Calculated properties

We ran r²SCAN on interstitial H at the Al core of the 90° Shockley partial in AlAs [F-43m] (Burgers vector 1/6⟨112⟩, line along ⟨110⟩, glide plane (111), core structure: glide set, with the double-period reconstruction, one defect per 16.1 Å of line) and found that its distance from H to its nearest atom (at the core, charge +1) is 1.65 Å, its Löwdin charge of H (at the core, charge +1) is -0.22 e, its distance of its best site from the core's centre (charge +1) is 1.9 Å and its excess Voronoi volume of its best site in the clean core (charge +1) is 0.2 %.